Al₂V₄O₉ (space group C2/c), (1 1 2) surface by r²SCAN+U => adsorption energy of H on an anion -0.10 eV
Sr₂V₃O₉ (space group Cc) by DFT (r2SCAN) => volume 13.2 Å³ per atom